Computed values

Crystal & System & Theory & Remark & Result \\
\hline
the aqueous equilibrium [Ge(C2O4)(OH)3(H2O)]⁻ + C2H2O4 ⇌ [Ge(C2O4)2(OH)(H2O)]⁻ + 2 H2O & ligand, in any protonation state: oxalate & PBE0-D3(BJ)/SMD//B3LYP-D4 with 12 explicit outer waters & not checked against measurements, and ωB97M-V/SMD's mean absolute error on binding constants is 2.5 log units & log10 equilibrium constant (25 °C) 6.3 \\
reaction [Sb(OH)$_6$]⁻ + H$_4$SiO$_4$ ⇌ [Sb(H$_3$SiO$_4$)(OH)$_5$]⁻ + H$_2$O in aqueous solution & ligand, in any protonation state: silicate & PBE0-D3(BJ)/SMD//B3LYP-D4 with 12 explicit outer waters & not checked against measurements, and ωB97M-V/SMD's mean absolute error on binding constants is 2.5 log units & log10 equilibrium constant (25 °C) 2.3 \\
the aqueous equilibrium [WO4]²⁻ + C6H6O ⇌ [WO3(C6H5O)(OH)]²⁻ & ligand, in any protonation state: phenolate & ωB97M-V/SMD//B3LYP-D4 with no outer waters & not checked against measurements, and ωB97M-V/SMD's mean absolute error on binding constants is 9.3 log units & log10 equilibrium constant (25 °C) -5.8; ΔG°_rxn(25 °C) 32.9 kJ/mol \\
complexation reaction [Ge(H$_2$SiO$_4$)(OH)$_4$]²⁻ + H$_4$SiO$_4$ = [Ge(H$_3$SiO$_4$)$_2$(OH)$_4$]²⁻ in water & ligand, in any protonation state: silicate & r²SCAN-D4/SMD//B3LYP-D4 with no outer waters & not checked against measurements, and ωB97M-V/SMD's mean absolute error on binding constants is 9.3 log units & log10 equilibrium constant (25 °C) 5.7 \\
equilibrium [TaO(C$_6$H$_4$O$_2$)(OH)$_2$(H$_2$O)]⁻ + C$_6$H$_6$O$_2$ ⇌ [Ta(C$_6$H$_4$O$_2$)$_2$(OH)$_2$]⁻ + 2 H$_2$O in aqueous solution & ligand, in any protonation state: catecholate & r²SCAN-D4/SMD//B3LYP-D4 with no outer waters & not checked against measurements, and ωB97M-V/SMD's mean absolute error on binding constants is 9.3 log units & log10 equilibrium constant (25 °C) 8.3 \\
the aqueous equilibrium [Ru(OH)4(H2O)2] + C2H8O7P2 ⇌ [Ru(C2H5O7P2)(OH)(H2O)2] + 3 H2O & ligand, in any protonation state: 1-hydroxyethane-1,1-diphosphonate & ωB97M-V/SMD//B3LYP-D4 with no outer waters & not checked against measurements, and ωB97M-V/SMD's mean absolute error on binding constants is 9.3 log units & log10 equilibrium constant (25 °C) 17.6; ΔG°_rxn(25 °C) -100.7 kJ/mol \\
reaction [Te(C$_3$H$_2$O$_4$)(OH)$_5$]⁻ + C$_3$H$_4$O$_4$ ⇌ [TeO(C$_3$H$_3$O$_4$)$_2$(OH)$_3$]⁻ + H$_2$O in aqueous solution & ligand, in any protonation state: malonate & ωB97M-V/SMD//B3LYP-D4 with no outer waters & not checked against measurements, and ωB97M-V/SMD's mean absolute error on binding constants is 9.3 log units & log10 equilibrium constant (25 °C) -5.2; ΔG°_rxn(25 °C) 29.7 kJ/mol \\
aqueous ligand exchange reaction [Hf(C$_2$H$_4$NO$_2$)(OH)$_5$]²⁻ + C$_2$H$_5$NO$_2$ → [Hf(C$_2$H$_4$NO$_2$)$_2$(OH)$_4$]²⁻ + H$_2$O & ligand, in any protonation state: glycinate & ωB97M-V/C-PCM//B3LYP-D4 with no outer waters & not checked against measurements, and ωB97M-V/SMD's mean absolute error on binding constants is 9.3 log units & log10 equilibrium constant (25 °C) 5.7 \\
equilibrium [Ge(OH)$_5$]⁻ + C$_7$H$_6$O$_3$ ⇌ [Ge(C$_7$H$_4$O$_3$)(OH)$_3$]⁻ + 2 H$_2$O in aqueous solution & ligand, in any protonation state: salicylate & ωB97M-V/SMD//B3LYP-D4 with 12 explicit outer waters & not checked against measurements, and ωB97M-V/SMD's mean absolute error on binding constants is 2.5 log units & log10 equilibrium constant (25 °C) 7.6; ΔG°_rxn(25 °C) -43.6 kJ/mol \\
the aqueous equilibrium [Zr(OH)4(H2O)2] + C6H15NO3 ⇌ [Zr(C6H12NO3)(OH)(H2O)] + 4 H2O & ligand, in any protonation state: triethanolamine & PBE0-D3(BJ)/SMD//B3LYP-D4 with 12 explicit outer waters & not checked against measurements, and ωB97M-V/SMD's mean absolute error on binding constants is 2.5 log units & log10 equilibrium constant (25 °C) 7.0 \\
uptake of one H$_3$PO$_4$ by aqueous [Ge(HPO$_4$)(OH)$_3$]⁻ to form [Ge(H$_2$PO$_4$)$_2$(OH)$_3$]⁻ & ligand, in any protonation state: phosphate & ωB97M-V/C-PCM//B3LYP-D4 with no outer waters & not checked against measurements, and ωB97M-V/SMD's mean absolute error on binding constants is 9.3 log units & log10 equilibrium constant (25 °C) 6.6 \\
reaction [Hf(OH)$_4$(H$_2$O)$_2$] + C$_6$H$_{13}$NO$_4$ ⇌ [Hf(C$_6$H$_{10}$NO$_4$)(OH)(H$_2$O)$_2$] + 3 H$_2$O in aqueous solution & ligand, in any protonation state: bicinate & LC-ωPBE-D3(BJ)/SMD//B3LYP-D4 with no outer waters & not checked against measurements, and ωB97M-V/SMD's mean absolute error on binding constants is 9.3 log units & log10 equilibrium constant (25 °C) 9.3 \\
complexation reaction [TaO(OH)$_3$(H$_2$O)$_2$] + C$_5$H$_9$NO$_2$ ⇌ [Ta(C$_5$H$_9$NO$_2$)(OH)$_5$] + H$_2$O in aqueous medium & ligand, in any protonation state: L-prolinate & r²SCAN-D4/SMD//B3LYP-D4 with 12 explicit outer waters & not checked against measurements, and ωB97M-V/SMD's mean absolute error on binding constants is 2.5 log units & log10 equilibrium constant (25 °C) -0.7 \\
solution-phase equilibrium C$_6$H$_6$O$_2$ + [Hf(OH)$_2$(H$_2$O)$_6$]²⁺ ⇌ [Hf(C$_6$H$_4$O$_2$)(H$_2$O)$_6$]²⁺ + 2 H$_2$O (solvent: water) & ligand, in any protonation state: catecholate & ωB97M-V/C-PCM//B3LYP-D4 with no outer waters & not checked against measurements, and ωB97M-V/SMD's mean absolute error on binding constants is 9.3 log units & log10 equilibrium constant (25 °C) 3.7 \\
equilibrium [TaO(OH)$_4$(H$_2$O)]⁻ + C$_2$H$_4$O$_3$ ⇌ [Ta(C$_2$H$_2$O$_3$)(OH)$_4$]⁻ + 2 H$_2$O in aqueous solution & ligand, in any protonation state: glycolate & ωB97M-V/SMD//B3LYP-D4 with no outer waters & not checked against measurements, and ωB97M-V/SMD's mean absolute error on binding constants is 9.3 log units & log10 equilibrium constant (25 °C) 11.6; ΔG°_rxn(25 °C) -66.4 kJ/mol \\
formation of [ReO$_3$(C$_3$H$_3$O$_4$)(H$_2$O)$_2$] from [ReO$_3$(OH)(H$_2$O)] and C$_3$H$_4$O$_4$ in aqueous solution & ligand, in any protonation state: malonate & ωB97M-V/C-PCM//B3LYP-D4 with no outer waters & not checked against measurements, and ωB97M-V/SMD's mean absolute error on binding constants is 9.3 log units & log10 equilibrium constant (25 °C) -3.2 \\